crystal	symmetry	case	method	remark	result
SrCa<sub>2</sub>Zn<sub>2</sub>Ga<sub>2</sub>	R-3m, rhombohedral	-	r²SCAN+SOC	doubtful: it includes the strain energy of another functional's geometry	energy of formation -0.4 eV per atom
B20 NiSi	P2<sub>1</sub>3, cubic	-3% biaxial strain in (001), no Poisson relaxation	SCAN+rVV10	-	density of states within about 0.2 eV of the Fermi level 0.282 states/eV per atom; energy relative to the unstrained cell 29.84 meV/atom; mean in-plane stress, positive in tension -16.87 GPa
NbWMo<sub>2</sub>	P4/mmm, tetragonal	-	DFT-HSE06	-	bulk modulus 273 GPa
KIn<sub>2</sub>TaSe<sub>4</sub>	I-42m, tetragonal	-	r²SCAN+D3(BJ)	-	static permittivity 25
YGaAl<sub>2</sub>	P4/mmm, tetragonal	-	MACE-MPA-0 (machine-learned potential)	-	elastic constant C44 60.91 GPa; Poisson's ratio (Hill average) 0.190; longitudinal speed of sound in a polycrystal 5.518 km/s; transverse speed of sound in a polycrystal 3.415 km/s; elastic Debye temperature 417.6 K
Ag<sub>2</sub>Al<sub>2</sub>Se<sub>3</sub>Te	C2, monoclinic	-3% biaxial strain in (001), no Poisson relaxation	DFT-PBEsol	-	computed band gap 1.3 eV
Ga4As3P	P-43m	-	DFT-PBEsol	-	mean lattice thermal conductivity at 300 K 32.95 W/(m K); mean lattice thermal conductivity at 300 K with a single isotope of each element 33.48 W/(m K)
Be<sub>3</sub>ZnS<sub>3</sub>Se	R3m, rhombohedral	-	r²SCAN+SOC	-	computed smallest direct gap 3.176 eV